Computed values

compound, system, method, remark, "integrated IR absorption intensity per cell, polarised along the surface normal [km/mol]"
otherwise H-terminated Si(111), "band of the Si-Si stretch of SiH2 bonded to two Si (mixed with the Si-Si stretch of SiH3 bonded to Si; one mode per cell) at the reacting site after the step Si2H6(g) → Si2H5* + H* (at two neighbouring top atoms (bare Si and bare Si)), slab model with a cell area of 1.2 nm²", rev-vdW-DF2, not checked against measurements; the product may have lower forms, 0.1